Calculated properties

With r2SCAN+rVV10 with HSE06 band edges, we obtain for the cubic TiN(100)/cubic RbAu(110) interface (remark: this method failed a lab check: a barrier's change between two metals on one substrate) an n-type SBH of -0.125 eV and a p-type SBH of 0.305 eV.